Simulation summary

formula, space group, functional, result
stannite Cu2HgSnSe4, "I-42m, no. 121", r²SCAN, mean Bader charge (Cu) 0.43 e; mean Bader charge (Hg) 0.41 e; mean Bader charge (Sn) 1.20 e; mean Bader charge (Se) -0.62 e
Ti6PtSb, "Pm-3, no. 200", r²SCAN, mean Bader charge (Ti) 0.77 e; mean Bader charge (Pt) -2.84 e; mean Bader charge (Sb) -1.75 e
Sr2Pd4ZnSn3, "P-4m2, no. 115", r²SCAN, mean Bader charge (Sr) 1.43 e; mean Bader charge (Pd) -0.88 e; mean Bader charge (Zn) 0.20 e; mean Bader charge (Sn) 0.15 e
Rh4CuGa3, "Pmmm, no. 47", r²SCAN, mean Bader charge (Rh) -0.56 e; mean Bader charge (Cu) 0.22 e; mean Bader charge (Ga) 0.68 e